r²SCAN gives HfCr₄Zn₃ in P4/mmm, No. 123 (remark: not the ground state) a bulk modulus B_0 of 99 GPa.
HSE predicts that SrMgPd2Hg in I-4m2 (on the lattice of SrMgPd2Zn) has a bulk modulus B_0 of 86 GPa.
SevenNet-l3i5 (machine-learned potential) gives Sr₂AsI in R3̄m, No. 166 a bulk modulus B_0 of 29 GPa.
GGA-PBEsol gives Li2InAsI6 in R-3 a bulk modulus B_0 of 13 GPa.